| crystal | system | theory | remark | result |
|---|---|---|---|---|
| clean C54 TiSi2(001) surface | Br atom (bonded to Ti, and to Ti of the surface; Br-Ti 2.52 Å, Br-surface Ti 2.58 Å; one of 2 alike) of intact adsorbed TiBr4, coverage 0.64 per nm² | PBEsol ΔSCF on r2SCAN+rVV10 geometries | not checked against measurements; the thin slab distorts; the surface is metastable, as it has a lower form; partly dissociated, with a bond stretched by over 18% | ΔBE(Br 3d5/2) vs. Br bonded to Ti in TiBr4(g) (adsorbate-free surface work function Φ added) -2.71 eV |
| Ir(111), with a quarter layer of O in fcc hollows (2×2) | Br atom (in Br2Si; bonded to Si) of reacted SiBr4 (split into Br2Si (on Ir and O) and 2 × Br (on Ir)), coverage 0.98 per nm² | PBEsol ΔSCF on r2SCAN+rVV10 geometries | not checked against measurements; other products may be lower | ΔBE(Br 3d5/2) vs. Br bonded to Si in SiBr4(g) (adsorbate-free surface work function Φ added) -1.85 eV |